Computed values

| compound | space group | case | functional | result |
|---|---|---|---|---|
| rhombohedral Fe<sub>3</sub>Pt | R-3m, rhombohedral | transition: Curie | PBE linear response, mean field | mean-field Curie temperature from linear-response theory 1635 K |
| Fe3Co2 | R-3m | transition: Curie | PBE linear response, mean field | mean-field Curie temperature from linear-response theory 2374 K |
| monoclinic LiCuFeF<sub>6</sub> | P2, monoclinic | transition: Curie | PBE+U linear response, mean field | mean-field Curie temperature from linear-response theory 154 K |
| Heusler Rh<sub>2</sub>MnSi | - | transition: Curie | PBE linear response, mean field | mean-field Curie temperature from linear-response theory 479 K |
| BaLaMn2O6 | Fm-3m | transition: Curie | PBE+U linear response, mean field | mean-field Curie temperature from linear-response theory 641 K |
| MnNiSi | Pnma | transition: Curie | r2SCAN linear response, mean field | mean-field Curie temperature from linear-response theory 1168 K |
| cubic VMnRh<sub>2</sub> | Fm-3m, cubic | transition: Curie | PBE linear response, mean field | mean-field Curie temperature from linear-response theory 444 K |
| Rh2MnPb | Fm-3m | transition: Curie | PBE linear response, mean field | mean-field Curie temperature from linear-response theory 458 K |
| tetragonal FeNi<sub>2</sub>Pt | P4/mmm, tetragonal | transition: Curie | PBE linear response, mean field | mean-field Curie temperature from linear-response theory 643 K |
| cubic Fe<sub>7</sub>Pt | Im-3m, cubic | transition: Curie | r2SCAN linear response, mean field | mean-field Curie temperature from linear-response theory 2320 K |
| cubic NaPbFe<sub>2</sub>O<sub>6</sub> | Fm-3m, cubic | transition: Curie | r2SCAN linear response | mean-field Curie temperature from linear-response theory 869 K; θ<sub>CW</sub> (linear response) 869 K; magnon band width W<sub>mag</sub> (linear-response method) 246 meV |
| tetragonal CoOsTaO<sub>6</sub> | P4<sub>2</sub>nm, tetragonal | transition: Curie | r2SCAN linear response, mean field | mean-field Curie temperature from linear-response theory 475 K |
| tetragonal Fe<sub>3</sub>O<sub>4</sub> | I4<sub>1</sub>/amd, tetragonal | transition: Curie | PBE+U linear response, mean field | mean-field Curie temperature from linear-response theory 390 K |
| tetragonal BaFe<sub>2</sub>O<sub>4</sub> | I-4, tetragonal | transition: Curie | r2SCAN linear response, mean field | mean-field Curie temperature from linear-response theory 1536 K |
| CsCoFeO4 | I-4 | transition: Curie | r2SCAN linear response, mean field | mean-field Curie temperature from linear-response theory 2416 K |
| triclinic FePdF<sub>5</sub> | P-1, triclinic | transition: Curie | r2SCAN linear response | mean-field Curie temperature from linear-response theory 539 K; θ<sub>CW</sub> (linear response) -350 K; magnon band width W<sub>mag</sub> (linear-response method) 162 meV |